Computed values

Heusler ScNi₂Sn, r2SCAN structure; r2SCAN + Boltzmann transport with a constant mean free path (remark: this method missed its lab check); ordinary Hall coefficient for ω_cτ ≪ 1 at 295 K (R_H < 0 for electrons): 2.02 ×10⁻¹⁰ m³/C
a-InGaZnO₄ (6.9 OH/nm²), HfCl4 adsorbed on a full inhibitor layer of aniline (bound by aniline + OH* → C6H6N* + H2O; 4.3 per nm²), 1.16 nm² cell; transition-state theory on r2SCAN+rVV10 (remark: not checked against measurements; one patch of a glass that a learned potential made; the slab has a lower form; with estimated vibrations); k_B T² d ln k_des/dT for molecular desorption at 250 °C: 0.45 eV; lg(A/s⁻¹) for desorption of the undissociated molecule, T = 250 °C: 16.5; log10 of the first-order rate constant for molecular desorption in s⁻¹ at 150 °C: 11.1; log10 of the first-order rate constant for molecular desorption in s⁻¹ at 250 °C: 12.1; log10 of the first-order rate constant for molecular desorption in s⁻¹ at 350 °C: 12.8
amorphous SiO2 with 4.1 OH per nm², etch step (*O)2SiF2 + HF(g) + iPrOH(g) → (*O)SiF3 + *OH + CH3(CH(CH3)(OH))(g) (HF breaking the Si-O back bond, with iPrOH as the proton's relay; once the site has reacted with 1 HF), at the Si that starts bonded to F at 1.57, F at 1.58, O at 1.60 and O at 1.61 Å, whose 1.61 Å bond breaks, 1.45 nm² cell; rev-vdW-DF2//r2SCAN+rVV10 (remark: not checked against measurements; one patch of a glass that a learned potential made; one site of one small amorphous model; the surface is metastable, as it has a lower form); total adsorption energy of the two co-adsorbed reactants (negative for exothermic adsorption): -1.48 eV; ΔE_rxn with reactants and products at infinite separation: -0.59 eV; reaction energy before product desorption (relative to isolated reactants): -1.27 eV; desorption energy of the gas-phase product: 0.67 eV
gas-phase reaction Si(OMe)3(OEt) → Si(OMe)2(OEt) + OMe; ωB97M-V//PBE0-D3(BJ) (remark: not checked against measurements); bond-breaking enthalpy at 298 K: 520.9 kJ/mol; Gibbs free energy of reaction at 298 K and 1 bar: 466 kJ/mol; Gibbs free energy of reaction at 500 K and 1 bar: 428 kJ/mol; Gibbs free energy of reaction at 700 K and 1 bar: 389 kJ/mol
HCO(ads) on PhEt/Mo(110) (PhEt coverage 1.7 nm⁻²), 1.75 nm² cell, PhEt: ethylbenzene; RPBE//rev-vdW-DF2 (remark: the same calculation in rev-vdW-DF2 missed its lab check on clean surfaces; the search may have missed a lower arrangement of the layer; the clean surface's cell may differ in width); E_ads − E_ads(clean surface), positive if weaker: 0.08 eV
clean RuAl(110) slab, C atom (bonded to 3 H and Ga, and to Ru of the surface; one of 2 alike) of intact adsorbed GaMe3, coverage 1.00 per nm²; r2SCAN ΔSCF on r2SCAN+rVV10 geometries (remark: its lab check passed, but had no case like this; at best metastable, as a reacted form is lower); C 1s binding energy (referenced to the Fermi level, calibrated to one measured line): 283.31 eV
F2 adsorbed on Si0.5Ge0.5(100)-(2×1), with one Cl on each dimer atom, coverage 0.82 per nm², reacted: split into 2 × F (on Si), 1 F-F bond opened; RPBE-D3//r2SCAN+rVV10 (remark: not checked against measurements; one random arrangement of the alloy; other products may be lower); reactive adsorption energy relative to the gas-phase molecule (negative = exothermic): -6.18 eV
the stacking fault on (0 0 1) with displacement vector 1/4[1 1 0] in C54 TiSi2, with a the shortest axis and c the longest; DFT-PBEsol (remark: not checked against measurements); stacking fault energy: 0.184 J/m²